{"formula": "Mg2AsPSe6", "sg": "R3", "xc": "LDA", "remark": "doubtful: it includes the strain energy of another functional's geometry", "MgPSe3–MgAsSe3 mixing energy (R-3 endmembers as reference) [meV/atom]": 2.764}